Computed values

We ran ωB97M-V/SMD//B3LYP-D4 with no outer waters on [Zr(H3SiO4)2(OH)3(H2O)]- in aqueous media (distorted octahedral, singlet, ligand bound by 2 O, protonated at O ×6; ligand, in any protonation state: silicate) and found that its lowest Wiberg bond order from Zr to the ligand's O is 0.51, its highest Wiberg bond order from Zr to the ligand's O is 0.62, its smallest Wiberg bond order among the Zr–OH bonds is 0.64, its largest Wiberg index between zirconium and any coordinated OH⁻ is 0.85 and its WBI for the Zr–O_water bond is 0.26.